DFT results

crystal  space group  system  functional  ε(2-/3-) − Ev [eV]  Ec − ε(2-/3-) [eV]
BiSnSbO6  P312, No. 149  Bi vacancy  r2SCAN with HSE06 band edges  0.76  2.69